Calculated properties

Compound & Space group & System & Theory & Electron affinity (EA) [eV] \\
\hline
InNa4Br5 & - & film with its surfaces parallel to the (100) planes, ~14 Å thick ({310} of the parent cubic lattice), outermost Na replaced by K & r2SCAN & 1.23 \\
CuSrAs(11-20) & P-6m2, No. 187 & t_film = 8.3 Å & r2SCAN & 2.79 \\
InHBr(0 0 1) & C2/m, No. 12 & t_film = 4.5 Å & MVS & 2.35 \\
Ca3SrGe2(1 1 0) & Pmc21, No. 26 & t_film = 8.5 Å & PBEsol & 2.39 \\
MoWSe2Te2 & Cm, No. 8 & two-dimensional crystal, 1-layer-thick film & r2SCAN-L & 3.73 \\
CuLuO3(1 0 0) & Pnma, No. 62 & t_film = 12.2 Å & HSE12s+SOC & 5.11 \\
Ca2AsI(11-20) & R-3m, No. 166 & t_film = 4.3 Å & r2SCAN+rVV10 & 2.29 \\
LaVO4 & I41/a & (001) surface, 8.9 Å film & PBEsol & 3.92 \\